Calculated properties

| Crystal | Space group | Case | Theory | Remark | Engineering tensile strain at the peak stress [%] |
|---|---|---|---|---|---|
| aluminum nitride (AlN) | F-43m | tensile loading in the [100] direction, uniaxial stress state | RPBE | not checked against measurements; in r2SCAN an instability sets in before the peak | 45 |
| niobium trialuminide (NbAl$_3$) | I4/mmm | tI8 D0₂₂, stretched along [100] under uniaxial stress | r²SCAN | not checked against measurements; in r2SCAN an instability sets in before the peak | 15.7 |
| calcia (CaO) | Fm-3m | tensile loading in the [111] direction, uniaxial stress state | RPBE | not checked against measurements; in r2SCAN an instability sets in before the peak | 40 |
| beryllium selenide (BeSe) | F-43m | tensile loading in the [100] direction, uniaxial stress state | RPBE | not checked against measurements; in r2SCAN an instability sets in before the peak | 50 |